Computed values

compound  symmetry  method  result
orthorhombic BaLaAgS₃  Cmcm, no. 63  r2SCAN+rVV10  bulk modulus 52 GPa
triclinic cesium tetradecahydrononaborate  P-1, no. 2  DFT-r2SCAN  energy above hull 71 meV/atom; cohesive energy 3.90 eV/atom; density 1.68 g/cm³
monoclinic zinc iodate  P2₁, no. 4  DFT-r2SCAN  electrons per atom (filled shells, Zn 3d) 9.9; band centre from the valence band top (filled shells, Zn 3d) -3.89 eV; electrons per atom (filled shells, I 5p) 2.2; band centre from the valence band top (filled shells, I 5p) -5.05 eV; electrons per atom (filled shells, O 2p) 5.0; band centre from the valence band top (filled shells, O 2p) -2.43 eV
α-ZnP2  P43212  r2SCAN + SOC  valence spin splitting 10 meV; conduction spin splitting 0.00 meV
Ta5Ru6Pt  Immm  DFT-r2SCAN  shear modulus 101 GPa; Young's modulus 271 GPa; Poisson ratio 0.34; density 15.2 g/cm³; hydrostatic bulk modulus 276 GPa; universal anisotropy index 0.19
cubic La₄MgRu  F-43m, no. 216  DFT-r2SCAN  quadrupole coupling size (Ru) 73.4 MHz; highest NQR line (Ru) 22.0 MHz
triclinic LaBePuN₃  P-1, no. 2  DFT-r2SCAN  energy above hull 20 meV/atom; cohesive energy 5.62 eV/atom; density 8.25 g/cm³; formation energy with spin-orbit coupling -1.421 eV/atom
tetragonal Ta₄MoMn  P4/mmm, no. 123  DFT-r2SCAN  interband ε2 (3 eV) 22; interband ε2 (5 eV) 14
La2RhAl  Amm2  DFT-r2SCAN  field gradient Vzz (Rh) 7.31 ×10²¹ V/m²; field gradient's asymmetry (Rh) 0.15; field gradient Vzz (Al) -0.98 ×10²¹ V/m²; field gradient's asymmetry (Al) 0.61; quadrupole coupling size (Al) 3.49 MHz; highest NQR line (Al) 0.986 MHz
Fe5Sn(PO4)6  R3  r2SCAN+U  magnetisation 0.11 T
cubic NiRuZnSn  F-43m, no. 216  DFT-r2SCAN  electrons per atom (filled shells, Ni 3d) 9.0; band centre from the Fermi level (filled shells, Ni 3d) -2.12 eV; electrons per atom (filled shells, Ru 4d) 7.9; band centre from the Fermi level (filled shells, Ru 4d) -2.43 eV; electrons per atom (filled shells, Zn 3d) 10; band centre from the Fermi level (filled shells, Zn 3d) -7.73 eV
cubic Co₂PtSe₄  Fd-3m, no. 227  DFT-r2SCAN  volume 18.1 Å³ per atom
tetragonal ScNi₄Sn₆  I-42m, no. 121  DFT-r2SCAN  unscreened plasma energy of free electrons 3.73 eV; least unscreened plasma energy over polarisations 2.86 eV; lowest plasmon 14.32 eV; sunlight absorbed by an opaque piece 41 %; daylight through a 10 nm film 20 %; width of hyperbolic range 0.00 eV
tetragonal PdCuAl₂  P4/mmm, no. 123  DFT-r2SCAN  interband ε2 (0.5 eV) 13; interband ε2 (0.75 eV) 11; interband ε2 (1 eV) 21; interband ε2 (1.25 eV) 35; interband ε2 (1.5 eV) 19; interband ε2 (2 eV) 22
LaAg8Ga4  I4/mmm  DFT-r2SCAN  mean Bader charge (La) 1.56 e; mean Bader charge (Ag) -0.23 e; mean Bader charge (Ga) 0.08 e
tetragonal Cd₃In₄Cl₁₀  I4/mmm, no. 139  r2SCAN+rVV10  electrons per atom (filled shells, Cd 4d) 10; band centre from the valence band top (filled shells, Cd 4d) -7.43 eV; electrons per atom (filled shells, In 5s) 2.0; band centre from the valence band top (filled shells, In 5s) -1.89 eV; electrons per atom (filled shells, In 5p) 0.7; electrons per atom (filled shells, Cl 3p) 5.6
Sr4Se3S  P2/c  r2SCAN+rVV10  elastic constant (C44) 40.8 GPa; elastic constant (C55) 40.8 GPa; elastic constant (C66) 32.3 GPa; elastic constant (C15) -12.0 GPa; elastic constant (C25) 11.9 GPa; elastic constant (C35) 0.0 GPa
monoclinic Sc₃ZrRu  C2/m, no. 12  DFT-r2SCAN  electrons per atom (filled shells, Sc 3d) 1.8; band centre from the Fermi level (filled shells, Sc 3d) -1.33 eV; electrons per atom (filled shells, Zr 4d) 3.2; band centre from the Fermi level (filled shells, Zr 4d) -1.52 eV; electrons per atom (filled shells, Ru 4d) 7.5; band centre from the Fermi level (filled shells, Ru 4d) -2.50 eV
trigonal Ba₃Pd₂ThO₉  P-3m1, no. 164  r2SCAN shifted to the HSE06 gap  refractive index at 589 nm (across c) 3.05; refractive index at 589 nm (along c) 3.16
hexagonal Sc₃InC₂  P6₃/mmc, no. 194  DFT-r2SCAN  mean Bader basin volume (Sc) 10.9 Å³; mean Bader basin volume (In) 34.3 Å³; mean Bader basin volume (C) 18.2 Å³
monoclinic CsLiPuCl₅  C2/c, no. 15  DFT-HSE06  computed band gap 3.44 eV
MnNi5Pt2  Pbam  DFT-r2SCAN  magnetic moment 1.05 μB per atom
rhombohedral ThNi₂Zn  R-3m, no. 166  DFT-r2SCAN  mean Bader basin volume (Th) 22.7 Å³; mean Bader basin volume (Ni) 15.7 Å³; mean Bader basin volume (Zn) 14.3 Å³
La5ScSe6  C2/m  r2SCAN+rVV10  resistivity times mean free path along worst axis 15.3 ×10⁻¹⁶ Ω m²
orthorhombic CsRb₂VO₄  Pmn2₁, no. 31  DFT-r2SCAN  distance to the next valence band 0.00 eV
tetragonal Rh₂RuO₆  P4₂/mnm, no. 136  DFT-r2SCAN  plasma frequency 2.04 eV; rms Fermi velocity 2.11 ×10⁵ m/s; resistivity times mean free path 27.5 ×10⁻¹⁶ Ω m²; lowest plasma frequency 1.79 eV; highest plasma frequency 2.15 eV; resistivity times mean free path along best axis 25.7 ×10⁻¹⁶ Ω m²
hexagonal TiNbCAs  P-6m2, no. 187  DFT-r2SCAN  interband ε2 (0.5 eV) 56; interband ε2 (0.75 eV) 43; interband ε2 (1 eV) 39; interband ε2 (1.25 eV) 35; interband ε2 (1.5 eV) 31; interband ε2 (2 eV) 21
monoclinic YZn₁₁Si  C2/m, no. 12  DFT-r2SCAN  states at the Fermi level per eV per atom of its element (Y 4d) 0.57; states at the Fermi level per eV per atom of its element (Zn 3d) 0.007; states at the Fermi level per eV per atom of its element (Si 3p) 0.21
triclinic C₁₁H₁₁AgN₂O₃S  P-1, no. 2  r2SCAN+rVV10 shifted to the HSE06 gap  refractive index at long wavelengths 1.80; electronic permittivity 3.24; refractive index at 589 nm 1.85; birefringence at long wavelengths 0.285; birefringence at 589 nm 0.302; onset of direct absorption at 1 per μm 2.64 eV
ZrF4·3H2O  P21/c  r2SCAN+rVV10  electron mass (along a) 3.1 m_e
orthorhombic Ti₄AlC₂  Cmcm, no. 63  DFT-r2SCAN  elastic constant (C11) 337 GPa; elastic constant (C12) 106 GPa; elastic constant (C13) 92.6 GPa; elastic constant (C22) 288 GPa; elastic constant (C23) 107 GPa; elastic constant (C33) 288 GPa
tetragonal Nb₅Ga₂Sb  I4/mcm, no. 140  DFT-r2SCAN  mean interband ε2 from 800 to 2500 nm 40